First-principles data

scheelite-type lead molybdate by LAK -> hole mass (harmonic mean over directions) 1.464 m_e